First-principles data

Measurements on Co3S4 (linnaeite, spinel type, Fd-3m) find a density of 4.8772 g/cm³ (298 K, X-ray diffraction). With r²SCAN+rVV10, we obtain for Co3S4 in C2/m a calculated density of 5.05 g/cm3 and a cohesive energy (E_coh) of 4.40 eV/atom.
Calculations on Mn2NiCu2Al in #12 with r2SCAN meta-GGA yield a calculated density of 6.86 g/cm3, an energy relative to competing phases of 52 meV per atom, a cohesive energy (E_coh) of 3.98 eV/atom and a DOS at the Fermi level of 0.55 per eV per atom.
As measured, BaC2 (tetragonal, I4/mmm) has a density of 3.895 g/cm³ (X-ray). With r²SCAN+rVV10, we obtain for barium dicarbide in #136 a calculated density of 3.66 g/cm3, an energy relative to competing phases of 130 meV per atom and a cohesive energy (E_coh) of 5.90 eV/atom.
With r2SCAN meta-GGA, we obtain for YMo4N5 in #13 a calculated density of 7.40 g/cm3, an energy relative to competing phases of 115 meV per atom, a cohesive energy (E_coh) of 5.80 eV/atom and a DOS at the Fermi level of 0.25 per eV per atom.
Calculations on YNb3C3 in P42/mnm with r2SCAN meta-GGA yield a calculated density of 6.76 g/cm3, an energy relative to competing phases of -14 meV per atom, a cohesive energy (E_coh) of 7.26 eV/atom and a DOS at the Fermi level of 0.25 per eV per atom.
Calculations on potassium monophosphide in #19 with r²SCAN+rVV10 yield a calculated density of 2.14 g/cm3, an energy relative to competing phases of -10 meV per atom and a cohesive energy (E_coh) of 2.80 eV/atom.
Calculations on GaSi3N5 in #8 with r2SCAN meta-GGA yield a calculated density of 3.88 g/cm3, an energy relative to competing phases of 134 meV per atom and a cohesive energy (E_coh) of 5.54 eV/atom.
In experiments on BaVS3 (hexagonal, P63/mmc), the density is 4.28 g/cm³ (X-ray diffraction). Calculations on barium vanadium trisulfide in #63 with r²SCAN+U+rVV10 yield a calculated density of 3.97 g/cm3.
In experiments on Mg2SiO4 (forsterite, Pnma), the density is 3.2 g/cm³. Calculations on Mg2SiO4 in P-421m with r2SCAN meta-GGA yield a calculated density of 2.57 g/cm3, an energy relative to competing phases of 127 meV per atom and a cohesive energy (E_coh) of 5.73 eV/atom.
With r2SCAN meta-GGA, we obtain for GeTaN3 in #31 a calculated density of 8.01 g/cm3, an energy relative to competing phases of 61 meV per atom and a cohesive energy (E_coh) of 5.94 eV/atom.
With r2SCAN meta-GGA, we obtain for Ba2La2NiAs4 in #10 a calculated density of 5.69 g/cm3, an energy relative to competing phases of 85 meV per atom, a cohesive energy (E_coh) of 4.44 eV/atom and a DOS at the Fermi level of 0.14 per eV per atom.
With r2SCAN meta-GGA, we obtain for Sc4Ni18Si13 in #12 (spin-paired calculation) a calculated density of 6.13 g/cm3, a cohesive energy (E_coh) of 5.26 eV/atom and a DOS at the Fermi level of 0.422 per eV per atom.
With r2SCAN meta-GGA, we obtain for Cu2ZnGe2 in #164 a calculated density of 7.31 g/cm3, an energy relative to competing phases of 206 meV per atom, a cohesive energy (E_coh) of 3.25 eV/atom and a DOS at the Fermi level of 0.31 per eV per atom.
With r²SCAN+U, we obtain for BaVSi2O6 in #87 a calculated density of 3.93 g/cm3 and an energy relative to competing phases of 68 meV per atom.
With r²SCAN+rVV10, we obtain for Y2Cr2S5 in #61 a calculated density of 4.11 g/cm3.
With r²SCAN+U, we obtain for LiNiCo2O4 in #74 a calculated density of 5.68 g/cm3.
When Ni2O3 (phase not stated) is measured, the density is 4.83 g/cm³. With r²SCAN+U+rVV10, we obtain for Ni2O3 in R-3c a calculated density of 6.08 g/cm3 and a DOS at the Fermi level of 0.301 per eV per atom.
Calculations on V2Pd4Au in #12 with r2SCAN meta-GGA yield a calculated density of 11.52 g/cm3, an energy relative to competing phases of 28 meV per atom, a cohesive energy (E_coh) of 4.43 eV/atom and a DOS at the Fermi level of 0.71 per eV per atom.
With r²SCAN+rVV10, we obtain for Ge5C2F2 in P1 a calculated density of 4.52 g/cm3, an energy relative to competing phases of 86 meV per atom, a cohesive energy (E_coh) of 4.82 eV/atom and a DOS at the Fermi level of 0.02 per eV per atom.
With r²SCAN+rVV10, we obtain for Cu3As2 in #12 a calculated density of 7.17 g/cm3, a cohesive energy (E_coh) of 3.66 eV/atom and a DOS at the Fermi level of 0.25 per eV per atom.
With r2SCAN meta-GGA, we obtain for V2NiCu in #11 a calculated density of 7.70 g/cm3, an energy relative to competing phases of 27 meV per atom, a cohesive energy (E_coh) of 4.58 eV/atom and a DOS at the Fermi level of 0.83 per eV per atom.
With r2SCAN meta-GGA, we obtain for Mn3Cu2 in I4/mmm a calculated density of 7.26 g/cm3, an energy relative to competing phases of 37 meV per atom, a cohesive energy (E_coh) of 3.57 eV/atom and a DOS at the Fermi level of 0.53 per eV per atom.
With r2SCAN meta-GGA, we obtain for Li2Ru2Si2B in I4/mmm a calculated density of 4.42 g/cm3, an energy relative to competing phases of 250 meV per atom, a cohesive energy (E_coh) of 4.71 eV/atom and a DOS at the Fermi level of 0.30 per eV per atom.
With r2SCAN meta-GGA, we obtain for Ti3MoN5 in #11 (spin-paired calculation) a calculated density of 5.78 g/cm3, a cohesive energy (E_coh) of 6.20 eV/atom and a DOS at the Fermi level of 0.316 per eV per atom.
With r²SCAN+rVV10, we obtain for CuSnSbS4 in P4122 a calculated density of 4.76 g/cm3 and a cohesive energy (E_coh) of 3.62 eV/atom.
With r²SCAN+rVV10, we obtain for Be4P2S in #119 a calculated density of 2.30 g/cm3, an energy relative to competing phases of 12 meV per atom and a cohesive energy (E_coh) of 4.25 eV/atom.
Calculations on BaSrCa2Si2 in #26 with r2SCAN meta-GGA yield a calculated density of 3.15 g/cm3 and a cohesive energy (E_coh) of 3.42 eV/atom.
Calculations on CuNiF8 in #5 with r2SCAN meta-GGA yield a calculated density of 4.09 g/cm3 and a cohesive energy (E_coh) of 2.93 eV/atom.
Calculations on Y2C3Sb in #2 with r²SCAN+rVV10 yield a calculated density of 5.15 g/cm3, an energy relative to competing phases of 83 meV per atom, a cohesive energy (E_coh) of 6.37 eV/atom and a DOS at the Fermi level of 0.23 per eV per atom.
Calculations on Bi2PN in #1 with r²SCAN+rVV10 yield a calculated density of 7.86 g/cm3, an energy relative to competing phases of 69 meV per atom, a cohesive energy (E_coh) of 3.48 eV/atom and a DOS at the Fermi level of 0.06 per eV per atom.
With r2SCAN meta-GGA, we obtain for La2V2Ge3 in #10 a calculated density of 6.60 g/cm3, an energy relative to competing phases of 58 meV per atom, a cohesive energy (E_coh) of 4.78 eV/atom and a DOS at the Fermi level of 0.61 per eV per atom.
With r2SCAN meta-GGA, we obtain for Ta4Si3 in #57 a calculated density of 12.08 g/cm3, an energy relative to competing phases of 53 meV per atom, a cohesive energy (E_coh) of 7.12 eV/atom and a DOS at the Fermi level of 0.27 per eV per atom.